DFT results

formula & case & method & remark & thermochemical reaction threshold ΔE(0 K) [eV] \\
\hline
electron-impact ion-pair formation of Pt⁺ and S⁻ from gas-phase PtS & - & CCSD(T)//ωB97X-D3(BJ) & not checked against measurements; includes a large, rough spin-orbit shift & 10.83 \\
gas-phase ion-pair formation e⁻ + SiH2Me → SiHMe⁺ + H⁻ + e⁻ & - & B2GP-PLYP-D3(BJ)//ωB97X-D3(BJ) & not checked against measurements & 10.56 \\
gas-phase dissociative electron attachment e⁻ + Sn(O)Me2 → SnMe2 + O⁻ & - & ωB97M-V//ωB97X-D3(BJ) & not checked against measurements & 2.08 \\
the gas-phase ion-pair formation e⁻ + Hf(OH)2 → Hf(OH)⁺ + OH⁻ + e⁻ & - & ωB97M-V//ωB97X-D3(BJ) & not checked against measurements; spin-contaminated & 10.32 \\
dissociative ionization of gaseous SnCl$_3$(O$_2$CH) by electron impact to give SnCl$_3$, rearranged O$_2$CH⁺ and 2 outgoing electrons & - & B2GP-PLYP-D3(BJ)//ωB97X-D3(BJ) & not checked against measurements & 11.09 \\
the gas-phase ion-pair formation e⁻ + AlH3(PH3) → AlH3⁻ + PH3⁺ + e⁻ & - & B2GP-PLYP-D3(BJ)//ωB97X-D3(BJ) & not checked against measurements & 10.00 \\
dissociative electron attachment to gas-phase HN$_3$ giving N$_2$H⁻ (a weakly bound complex of fragments) + N & parent molecule: hydrazoic acid & CCSD(T)//ωB97X-D3(BJ) & not checked against measurements & 3.10 \\
gas-phase dissociative electron attachment e⁻ + SiH2(OEt) → SiH(OEt) + H⁻ & - & r²SCAN-D4//ωB97X-D3(BJ) & not checked against measurements & 1.87 \\
dipolar dissociation (DD) channel e⁻ + GeFBr → Br⁻ + [GeF]⁺ + e⁻ (gas phase) & - & r²SCAN-D4//ωB97X-D3(BJ) & not checked against measurements & 8.02 \\
electron-impact cracking of PO$_2$ gas to PO⁺ + O + 2e⁻ & - & CCSD(T)//ωB97X-D3(BJ) & not checked against measurements & 13.46 \\
gas-phase dissociative electron attachment e⁻ + Si(tBu)F2 → Si(tBu)F⁻ + F & - & ωB97M-V//ωB97X-D3(BJ) & not checked against measurements & 4.62 \\
dipolar dissociation (DD) channel e⁻ + ZnCl(NSi$_2$H$_6$) → Cl⁻ + [Zn(NSi$_2$H$_6$)]⁺ + e⁻ (gas phase) & - & ωB97M-V//ωB97X-D3(BJ) & not checked against measurements & 9.10 \\
gas-phase dissociative ionization e⁻ + Rh(Me-amd)(C2H4)2 → Rh(C2H4)2⁺ + Me-amd + 2 e⁻ & Me-amd: N,N'-dimethylacetamidinato & B2GP-PLYP-D3(BJ)//ωB97X-D3(BJ) & not checked against measurements; a ground state's spin is unsure & 10.45 \\
the gas-phase dissociative ionization e⁻ + C6H6 → Ph + H⁺ + 2 e⁻ & parent molecule: benzene & ωB97M-V//ωB97X-D3(BJ) & - & 18.28 \\
gas-phase dissociative ionization e⁻ + Al(iBu) → Al + iBu⁺ (rearranged) + 2 e⁻ & - & PBE0-D3(BJ)//ωB97X-D3(BJ) & not checked against measurements & 9.13 \\
the gas-phase dissociative electron attachment e⁻ + Mo(iPrCp)2H2 → Mo(iPrCp)2H⁻ + H & - & PBE0-D3(BJ)//ωB97X-D3(BJ) & not checked against measurements & 2.03 \\
the gas-phase dissociative ionization e⁻ + Si(OMe)3(OPh) → Si(OMe)3 + OPh⁺ + 2 e⁻ & - & B2GP-PLYP-D3(BJ)//ωB97X-D3(BJ) & not checked against measurements & 13.14 \\
gas-phase ion-pair formation e⁻ + SnCl2(NEtMe) → SnCl2⁻ + NEtMe⁺ (rearranged) + e⁻ & - & r²SCAN-D4//ωB97X-D3(BJ) & not checked against measurements & 4.80 \\
dissociative electron attachment to gas-phase IrH$_2$F yielding H⁻ and IrHF & - & CCSD(T)//ωB97X-D3(BJ) & not checked against measurements; a ground state's spin is unsure & 2.48 \\
dissociative electron attachment to gas-phase CF$_3$CF$_2$CH$_3$ yielding H⁻ and CF$_3$CF$_2$CH$_2$ & parent molecule: 1,1,1,2,2-pentafluoropropane & r²SCAN-D4//ωB97X-D3(BJ) & not checked against measurements & 3.57 \\
the gas-phase dissociative electron attachment e⁻ + ZrCl2I → ZrClI⁻ + Cl & - & ωB97M-V//ωB97X-D3(BJ) & not checked against measurements; a ground state's spin is unsure & 3.58 \\
gas-phase dissociative electron attachment e⁻ + SnCl3(NEtMe) → SnCl3⁻ + NEtMe & - & r²SCAN-D4//ωB97X-D3(BJ) & not checked against measurements & -1.79 \\
dipolar dissociation (DD) channel e⁻ + Si(O)H(OH) → H⁻ + [SiO(OH)]⁺ + e⁻ (gas phase) & - & CCSD(T)//ωB97X-D3(BJ) & not checked against measurements & 12.13 \\
dissociative electron attachment to gas-phase MgFCl yielding Cl⁻ and MgF & - & r²SCAN-D4//ωB97X-D3(BJ) & not checked against measurements & 1.10 \\
the gas-phase dissociative ionization e⁻ + HfEt(NMe2)2 → Hf(NMe2)2⁺ + C2H5 + 2 e⁻ & - & B2GP-PLYP-D3(BJ)//ωB97X-D3(BJ) & not checked against measurements & 8.40 \\
the gas-phase dissociative ionization e⁻ + ZrCl2(NH2)2 → ZrCl2(NH2)⁺ + NH2 + 2 e⁻ & - & ωB97M-V//ωB97X-D3(BJ) & not checked against measurements & 11.37 \\
gas-phase dissociative electron attachment e⁻ + InMe(NMe2)2 → InMe(NMe2) + NMe2⁻ & - & B2GP-PLYP-D3(BJ)//ωB97X-D3(BJ) & not checked against measurements & 2.03 \\
gas-phase dissociative ionization e⁻ + PMe2(OSiMe3) → PMe(OSiMe3)⁺ + CH3 + 2 e⁻ & - & ωB97M-V//ωB97X-D3(BJ) & not checked against measurements & 9.80 \\
gas-phase dissociative electron attachment e⁻ + SnHEt2 → SnEt2 + H⁻ & - & PBE0-D3(BJ)//ωB97X-D3(BJ) & not checked against measurements & 1.39 \\
Cl atom elimination from CuCl$_2$ upon gas-phase electron capture to leave the CuCl⁻ anion & - & PBE0-D3(BJ)//ωB97X-D3(BJ) & not checked against measurements; the double hybrid and the other functionals disagree & 1.36 \\
gas-phase dissociative ionization e⁻ + AlCl2(Me-amd) → AlCl2⁺ + Me-amd + 2 e⁻ & Me-amd: N,N'-dimethylacetamidinato & ωB97M-V//ωB97X-D3(BJ) & not checked against measurements & 13.11 \\
electron-impact cracking of WO(NH$_2$)$_2$ gas to W(NH$_2$)$_2$⁺ + O + 2e⁻ & - & ωB97M-V//ωB97X-D3(BJ) & not checked against measurements & 14.47 \\